benzene adsorbed on TiN(111), with a full layer of O in the places of the next N, intact molecule, surface coverage 1.08 nm^-2 | r²SCAN+rVV10 (remark: an idealized termination) | deformation energy of the surface: 0.01 eV | deformation energy of the adsorbate: 0.00 eV | interaction energy of the deformed adsorbate and surface: -0.54 eV | nonlocal dispersion term of the adsorption energy: -0.38 eV
SiH3(NiPr2)/cubic TaN(100) adsorption system (bare surface, distorted), intact molecule, surface coverage 0.65 nm^-2 | r²SCAN+rVV10 (remark: the thin slab distorts; the surface is metastable, as it has a lower form; at best metastable, as a reacted form is lower in r2SCAN+rVV10) | deformation energy of the surface: 0.44 eV | deformation energy of the adsorbate: 2.38 eV | interaction energy of the deformed adsorbate and surface: -4.83 eV | nonlocal dispersion term of the adsorption energy: -0.73 eV
PH3 adsorbed on α-cristobalite SiO2(101) with 4.9 F per nm², coverage 0.61 per nm², intact | r²SCAN+rVV10 | deformation energy of the surface: 0.01 eV | deformation energy of the adsorbate: 0.00 eV | interaction energy of the deformed adsorbate and surface: -0.26 eV | nonlocal dispersion term of the adsorption energy: -0.12 eV | zero-point energy change on adsorption: 0.03 eV | highest harmonic wavenumber of the adsorbate: 2414 cm-1
RuCp2 adsorbed on amorphous Al2O3 with 7.2 F per nm², intact molecule, surface coverage 0.90 nm^-2 | r²SCAN+rVV10 (remark: one small patch, and a learned potential made the glass; the surface is metastable, as it has a lower form) | deformation energy of the surface: 0.33 eV | deformation energy of the adsorbate: 0.06 eV | interaction energy of the deformed adsorbate and surface: -1.39 eV | nonlocal dispersion term of the adsorption energy: -0.39 eV
HfCp2Me2 adsorbed on bare Co(0001), intact molecule, surface coverage 1.19 nm^-2 | r²SCAN+rVV10 | deformation energy of the surface: 0.04 eV | deformation energy of the adsorbate: 1.32 eV | interaction energy of the deformed adsorbate and surface: -2.67 eV | nonlocal dispersion term of the adsorption energy: -0.80 eV
SiMe3(NMe2) adsorbed on bare Ge(100), with buckled dimers (p(2×2)), intact molecule, surface coverage 0.78 nm^-2 | r²SCAN+rVV10 | deformation energy of the surface: 0.28 eV | deformation energy of the adsorbate: 0.25 eV | interaction energy of the deformed adsorbate and surface: -1.98 eV | nonlocal dispersion term of the adsorption energy: -0.50 eV
pyridine adsorbed on bare In0.5Ga0.5As(110), coverage 0.69 per nm², intact | r²SCAN+rVV10 (remark: the alloy is an ordered stand-in) | deformation energy of the surface: 0.21 eV | deformation energy of the adsorbate: 0.02 eV | interaction energy of the deformed adsorbate and surface: -1.55 eV | nonlocal dispersion term of the adsorption energy: -0.32 eV
H2Se adsorbed on hydroxylated m-ZrO2(-111), 4.5 bridging OH nm⁻², intact molecule, surface coverage 0.75 nm^-2 | r²SCAN+rVV10 (remark: at best metastable, as a reacted form is lower in r2SCAN+rVV10) | deformation energy of the surface: 0.09 eV | deformation energy of the adsorbate: 0.01 eV | interaction energy of the deformed adsorbate and surface: -0.78 eV | nonlocal dispersion term of the adsorption energy: -0.21 eV | zero-point energy change on adsorption: 0.07 eV | highest harmonic wavenumber of the adsorbate: 2404 cm-1